Computed values

We ran r2SCAN-D4//ωB97X-D3(BJ) on gaseous GeF4(PMe3) (name: tetrafluoro(trimethylphosphine)germanium) (remark: not checked against measurements) and found that its vertical ionization energy is 9.93 eV, its adiabatic ionization potential (cation consists of loosely bound fragments) is 8.33 eV, its adiabatic electron affinity (optimised anion fragmented but still loosely held together) is 0.94 eV and its VDE (fragmented anion, loosely held together) is 3.65 eV.

When gaseous InF (name: indium monofluoride) is calculated with B2GP-PLYP-D3(BJ)//ωB97X-D3(BJ) (remark: not checked against measurements), the vertical ionization energy is 10.13 eV, the IP_ad is 10.06 eV, the vertical electron affinity is 0.12 eV, the adiabatic electron affinity (AEA) is 0.17 eV and the negative-ion vertical detachment energy is 0.20 eV.

When gaseous YH(OEt)2 (name: diethoxohydridoyttrium) is calculated with B2GP-PLYP-D3(BJ)//ωB97X-D3(BJ) (remark: not checked against measurements), the vertical ionization energy is 8.66 eV, the IP_ad is 8.07 eV, the vertical electron affinity is 0.28 eV, the adiabatic electron affinity (AEA) is 0.55 eV and the negative-ion vertical detachment energy is 0.71 eV.

When gaseous RhClBr2 (name: dibromochlororhodium) is calculated with B2GP-PLYP-D3(BJ)//ωB97X-D3(BJ) (remark: not checked against measurements; a ground state's spin is unsure; spin-contaminated; an electronic state is unsure), the vertical ionization energy is 10.01 eV.